{"compound": "Ni4PdCo", "space_group": "Cmmm, #65", "method": "HISS", "remark": "doubtful: the cell isn't fully relaxed", "magnetization M [μ_B/atom]": 0.99}
{"compound": "BaCa2SeO6", "space_group": "R-3", "system": "-1% biaxial strain in the (0001) plane", "method": "PET-OMat-S (machine-learned potential)", "atomic volume [Å³ per atom]": 14.6}
{"compound": "VW2Si2Ge", "space_group": "Cmmm, #65", "method": "r²SCAN+D3(BJ)", "atomic volume [Å³ per atom]": 14.0}
{"compound": "zinc-blende BeSe", "space_group": "F-43m, #216", "system": "pressurized to 5 GPa", "method": "SOGGA11", "theoretical electronic band gap [eV]": 2.08, "experimental value": "BeSe (F-43m) at ambient pressure: band gap 4.2 eV"}
{"compound": "Mg2NaCsSb2", "space_group": "P-3m1, #164", "method": "vdW-DF-cx", "theoretical electronic band gap [eV]": 1.05}
{"compound": "GaNi2Zn", "space_group": "P4/mmm, #123", "method": "HSE", "remark": "doubtful: it relaxed to a cell whose proportions differ from the given one's by over 8%", "bulk elastic modulus [GPa]": 158}
{"compound": "Ge3S5Se", "space_group": "R3, #146", "method": "r²SCAN+SOC", "theoretical electronic band gap [eV]": 0.75}
{"compound": "In3As2Sb", "space_group": "Imm2, #44", "method": "r²SCAN", "formation energy per atom [eV per atom]": -0.33}